Computed values

SCAN predicts that TiWMn [I4mm] (+2% biaxial strain in the (110) plane) has a DOS near E$_F$ (about ±0.2 eV) of 0.417 states/eV per atom and a mean magnitude of the group velocity on the Fermi surface of 5.268 10⁵ m/s.
r²SCAN+SOC gives Ni2 Sb2 Sr1 [No. 139] a DOS near E$_F$ (about ±0.2 eV) of 0.467 states/eV per atom.